Simulation summary

PBEsol on HSE06 geometries predicts that a missing B atom adjacent to substitutional O on the N site in h-BN (at the measured lattice, charge 0, spin 1, about C2v symmetry) has a summed spin population Σρ(B) of 0.07 electrons, a summed spin population Σρ(N) of 1.87 electrons and a summed spin population Σρ(O) of 0.07 electrons.
DFT-HSE06 gives a H interstitial defect adjacent to substitutional B on the Si site in zircon-type HfSiO₄ (charge +1, spin 1/2, about C1 symmetry) a summed spin population Σρ(B) of -0.01 electrons, a summed spin population Σρ(H) of 0.00 electrons, a summed spin population Σρ(Hf) of -0.01 electrons, a summed spin population Σρ(O) of 1.03 electrons and a summed spin population Σρ(Si) of 0.00 electrons.
DFT-HSE06 gives B on Si's site next to O on N's site in Si2N2O (Cmc21) (charge -1, spin 1/2, about C1 symmetry) (remark: this charge is never the stable one) a summed spin population Σρ(B) of 0.50 electrons, a summed spin population Σρ(N) of 0.17 electrons, a summed spin population Σρ(O) of 0.14 electrons and a summed spin population Σρ(Si) of 0.19 electrons.
DFT-HSE06 predicts that substitutional B on the Si site adjacent to substitutional B on the C site in 3C-SiC (F-43m, #216) (3C polytype, charge +1, spin 1/2, about Cs symmetry) (remark: probably depends on the cell's size) has a summed spin population Σρ(B) of 0.28 electrons, a summed spin population Σρ(C) of 0.56 electrons and a summed spin population Σρ(Si) of 0.16 electrons.